formula & functional & transition-state Cu–Cl bond length for the bond being broken [Å] & d_TS(Al-Cl), forming bond [Å] & ν‡ (magnitude of the imaginary frequency, fixed slab) [cm-1] & Bader charge on the adsorbate in the transition state (net) [e] & ZPVE correction to the forward barrier height [eV] \\
\hline
elementary step Al(N(CH3)2)3(a) + CuCl(a) → Al(N(CH3)2)3Cl(a) + Cu(a) on Al/Cu-terminated η2-CuAl (001) (axes b < c < a) & rev-vdW-DF2 & 3.46 & 2.42 & 57 & -1.79 & 0.02 \\